DFT results

compound, case, functional, remark, result
second transition state in the aqueous cleavage of the Si-O bond of SiF3-OAl(OH)3⁻ (a cluster model of a silicate of Al) by HF with H3O⁺, "3 further explicit waters, etchant at 1 mol/L, its parts already together, associative path; at this point: H transfer", B3LYP-D4/C-PCM, -, length of the Si–O bond to the leaving group 1.684 Å; absolute value of the imaginary frequency 402 cm^-1
first transition state (TS1) for aqueous Si-O scission in the SiGe model cluster Si(GeH3)3-OH by HF in the presence of H3O⁺, "3 further explicit waters, etchant at 1 mol/L, its parts already together, associative path; at this point: Si-F forms and H transfer", B3LYP-D4/C-PCM, -, length of the Si–O bond to the leaving group 1.842 Å; absolute value of the imaginary frequency 185 cm^-1; forming Si–F bond distance 2.290 Å; bond angle between the attacking and departing groups 176 deg
second transition state in the aqueous cleavage of the Si-O bond of Si(NH2)(OH)2-OSiH3 (a cluster model of silicon oxynitride) by HF with H3PO4, "3 further explicit waters, etchant at 1 mol/L, its parts already together, associative path; at this point: Si-O breaks and 2 H transfers", B3LYP-D4/C-PCM, -, length of the Si–O bond to the leaving group 2.323 Å; absolute value of the imaginary frequency 140 cm^-1
second intermediate in the aqueous cleavage of the Si-O bond of Si(OH)2F-OH by water (helped by H3PO4), "3 further explicit waters, etchant at 1 mol/L, associative path; at this point: adduct", B3LYP-D4/C-PCM, -, length of the Si–O bond to the leaving group 1.689 Å
the first intermediate in the aqueous cleavage of the Si-O bond of Si(OSiH3)2(OH)-OH (a cluster model of SiO2) by H3PO4 with H3O⁺, "3 further explicit waters, etchant at 1 mol/L, its parts already together, associative path; at this point: adduct", B3LYP-D4/C-PCM, -, length of the Si–O bond to the leaving group 1.672 Å
third transition state in the aqueous cleavage of the Si-O bond of Si-OH at a bridgehead of the cage Si(OSiH2O)3SiH (a cluster model of SiO2) by water, "3 further explicit waters, in pure water, associative path; at this point: 2 H transfers", B3LYP-D4/C-PCM, -, length of the Si–O bond to the leaving group 1.779 Å; absolute value of the imaginary frequency 653 cm^-1
first transition state in the aqueous cleavage of the Si-O bond of Si(OH)3-OB(OH)3⁻ (a cluster model of borosilicate glass) by HO2⁻ (keeping its O-O bond), "3 further explicit waters, etchant at 1 mol/L, associative path; at this point: Si-O forms", B3LYP-D4/C-PCM, continuum solvation is poor at so high a charge, length of the Si–O bond to the leaving group 1.634 Å; absolute value of the imaginary frequency 200 cm^-1; forming Si–O bond distance 2.307 Å; bond angle between the attacking and departing groups 81 deg
the second transition state in the aqueous cleavage of the Si-O bond of Si(OH)2-O in the ring Si(OH)2O(SiH2O)3 (a cluster model of SiO2) by HF2⁻ with NH4⁺, "3 further explicit waters, etchant at 1 mol/L, its parts already together, associative path; at this point: H transfer", B3LYP-D4/C-PCM, -, length of the Si–O bond to the leaving group 1.892 Å; absolute value of the imaginary frequency 111 cm^-1
"transition state 1 of aqueous acid hydrolysis by H3O⁺ cleaving the Si-O bond of Si(OH)F2-OSiH3, modelling SiO2", "6 further explicit waters, etchant at 1 mol/L, associative path; at this point: Si-O forms", B3LYP-D4/C-PCM, -, length of the Si–O bond to the leaving group 1.624 Å; absolute value of the imaginary frequency 146 cm^-1; forming Si–O bond distance 2.307 Å; bond angle between the attacking and departing groups 82 deg
fifth transition state in the aqueous cleavage of the Si-O bond of SiF3-OGa(OH)2(H2O) (a cluster model of a silicate of Ga) by HF, "3 further explicit waters, etchant at 1 mol/L, associative path; at this point: Si-O breaks", B3LYP-D4/C-PCM, -, length of the Si–O bond to the leaving group 2.846 Å; absolute value of the imaginary frequency 69 cm^-1
the second transition state in the aqueous cleavage of the Si-O bond of Si(OH)2-O in the ring Si(OH)2O(SiH2O) (a cluster model of strained SiO2) by two HF, "3 further explicit waters, etchant at 1 mol/L, its parts already together, associative path; at this point: Si-O breaks and 3 H transfers", B3LYP-D4/C-PCM, -, length of the Si–O bond to the leaving group 1.968 Å; absolute value of the imaginary frequency 541 cm^-1
"intermediate in the aqueous cleavage of the Si-O bond of SiF-O at a corner of the cube Si8O12, whose other corners bear H (a cluster model of SiO2) by water (helped by H3PO4)", "3 further explicit waters, etchant at 1 mol/L, associative path; at this point: adduct", B3LYP-D4/C-PCM, -, length of the Si–O bond to the leaving group 1.786 Å
the first intermediate in the aqueous cleavage of the Si-O bond of Si(OSiH3)3-OH (a cluster model of SiO2) by water (helped by NH3), "3 further explicit waters, etchant at 1 mol/L, associative path; at this point: adduct", B3LYP-D4/C-PCM, -, length of the Si–O bond to the leaving group 1.682 Å
product complex of the gas-phase ligand exchange Rh(acac)(cod) + SiH3N(CH3)2 → Rh(N(CH3)2)(cod) + SiH3OC(CH3)(CHC(CH3)(O)), "singlet; acac: acetylacetonate, cod: 1,5-cyclooctadiene", ωB97X-D3(BJ), -, separation of the silicon and oxygen atoms between which the reaction forms a bond 1.85 Å; Mayer bond order (MBO) of the Si–O bond created during the reaction 1.31
the third transition state in the aqueous cleavage of the Si-O bond of Si(NH2)3-OSiH3 (a cluster model of silicon oxynitride) by HO2⁻ (keeping its O-O bond), "3 further explicit waters, etchant at 1 mol/L, associative path; at this point: Si-O forms", B3LYP-D4/C-PCM, -, length of the Si–O bond to the leaving group 1.730 Å; absolute value of the imaginary frequency 91 cm^-1; forming Si–O bond distance 2.640 Å; bond angle between the attacking and departing groups 77 deg
the first transition state in the aqueous cleavage of the Si-O bond of Si(C6H5)(OH)2-OSiH3 (a cluster model of a low-k film or a silane's monolayer) by water, "3 further explicit waters, in pure water, associative path; at this point: Si-O forms", B3LYP-D4/C-PCM, -, length of the Si–O bond to the leaving group 1.696 Å; absolute value of the imaginary frequency 80 cm^-1; forming Si–O bond distance 2.245 Å; bond angle between the attacking and departing groups 176 deg